At the a collision-limit estimate on CCSD(T)//PBE0-D3(BJ) level, the gas-phase reaction MoO2(NEtMe)2 → MoO2(NEtMe) + NEtMe (remark: not checked against measurements) shows a log10 of the upper-bound first-order rate constant (s⁻¹) in the high-pressure limit at 200 °C of -15.7, a log10 of the upper-bound first-order rate constant (s⁻¹) in the high-pressure limit at 300 °C of -9.4 and a log10 of the upper-bound first-order rate constant (s⁻¹) in the high-pressure limit at 400 °C of -5.0. At the ωB97X-D3(BJ) level, gaseous C2HF5⁺ (doublet, cation of: pentafluoroethane) shows a Hirshfeld charge on each F atom of 0.06 e, a Hirshfeld charge of the CH group of 0.40 e, a Hirshfeld atomic charge of the C with no bonds to H of 0.34 e, a Hirshfeld spin on each F of 0.10, a Hirshfeld spin population on the CH group of 0.30 and a spin population from Hirshfeld analysis on the carbon atom carrying no hydrogen of 0.25.